First-principles data

When Mg5O4(OH)2 [R-3m] is calculated with r²SCAN+rVV10, the magnetization M is 0.0 Bohr magnetons per atom.

When Na$_4$TeO$_5$ [P$\bar{1}$] is calculated with r2SCAN, the magnetization M is 0.0 Bohr magnetons per atom.

When Y2O3 [R-3c] is calculated with r2SCAN, the magnetization M is 0.0 Bohr magnetons per atom.

When AsS5Br [P1] is calculated with r²SCAN+rVV10, the magnetization M is 0.0 Bohr magnetons per atom.

We ran r2SCAN on Ti$_3$V [Fm$\bar{3}$m] and found that its magnetization M is 0.1 Bohr magnetons per atom.

We ran r2SCAN on Fe$_2$Co$_2$Al [R$\bar{3}$m] and found that its magnetization M is 1.6 Bohr magnetons per atom.

When TaWB$_2$ [Amm2] is calculated with r2SCAN, the magnetization M is 0.0 Bohr magnetons per atom.

We ran r²SCANh on Bi2Fe4O9 [Pbam] and found that its magnetization M is 0.0 Bohr magnetons per atom.

We ran r²SCAN+rVV10 on V2Te3 [R-3c] and found that its magnetization M is 0.8 Bohr magnetons per atom.

We ran r²SCAN+U on Ca$_4$MnO$_5$ [I4/m] and found that its magnetization M is 0.0 Bohr magnetons per atom.

When Mg$_6$Fe$_{23}$ [Fm$\bar{3}$m] is calculated with r2SCAN, the magnetization M is 2.0 Bohr magnetons per atom.

When SrNi$_4$O$_8$ [R$\bar{3}$m] is calculated with HSE06, the magnetization M is 0.0 Bohr magnetons per atom.

We ran HSE06 on LaMoN$_3$ [R3c] and found that its magnetization M is 0.0 Bohr magnetons per atom.

When RbKSiO$_3$ [C2/m] is calculated with r2SCAN, the magnetization M is 0.0 Bohr magnetons per atom.

When Ba$_3$Ti$_3$O$_8$ [P$\bar{1}$] is calculated with r²SCAN+U, the magnetization M is 0.0 Bohr magnetons per atom.

When Mn2FeTaO6 [R3] is calculated with r²SCAN+U, the magnetization M is 0.5 Bohr magnetons per atom.